DFT results

1. A-La2O3, nickel substituting for lanthanum, charge +1, spin 2, about Cs symmetry, nucleus: La with 7 O at 2.37 to 2.76 Å, 3.93 Å from the atom with the most spin, mean of 2 alike: r2SCAN on HSE06 geometries (remark: hardly checked against measurements for such a metal; a lower, rearranged state exists; the isotropic part lacks core polarization) ¹³⁹La isotropic hyperfine coupling constant 5.09 MHz, ¹³⁹La dipolar hyperfine term A_dip (A∥ = A_iso + 2A_dip) 1.28 MHz